Computed values

| Compound | System | Method | Remark | Result |
|---|---|---|---|---|
| CH₄ on the clean wurtzite ZnO(101̄0) surface | coverage 0.75 per nm², intact | rev-vdW-DF2//r²SCAN+rVV10 | - | adsorption energy (negative if bound) -0.22 eV |
| H interstitial in amorphous In-Ga-O (In:Ga = 1:1) | mean over sites | HISS + transition-state theory with r²SCAN prefactors | a learned potential made the glass; not checked against measurements | log10 of the lowest-barrier hop's rate per second (charge +1, the proton moves to another O, at 100 °C) 3.3; log10 of the lowest-barrier hop's rate per second (charge +1, the proton moves to another O, at 250 °C) 6.0; log10 of the lowest-barrier hop's rate per second (charge +1, the proton moves to another O, at 400 °C) 7.4 |
| clean strained Si(001)-(2×1), ε∥ = −1.5% | reaction SiHCl3(g) → SiHCl2* + Cl* (dissociative adsorption; the two halves go to the two atoms of one dimer) at whichever two nearby dimer atoms give the lowest path (bare Si and bare Si), 2.29 nm² cell | HSE06-D3(BJ)//r²SCAN+rVV10 | r2SCAN+rVV10 missed its lab check on barriers | activation barrier (from the adsorbed state) 0.12 eV; transition-state energy (relative to the separated reactants) -0.44 eV; reverse barrier 2.21 eV; overall barrier (largest rise from any state to a later one) 0.12 eV |
| amorphous SiO₂ with a surface OH density of 4.1 nm⁻² | band of the bend of OH bonded to Si (mixed with the torsion of OH bonded to Si; the 3rd highest in wavenumber of 3 such; one mode per cell) at the reacting site after the step O-H* + SiMe2(NMe2)2 → O-SiMe(NMe2)2* + CH4, 1.5 nm² cell | r²SCAN+rVV10 | not checked against measurements; one small patch, and a learned potential made the glass; the product may have lower forms | infrared intensity (per cell, field normal to the surface) 4.6 km/mol |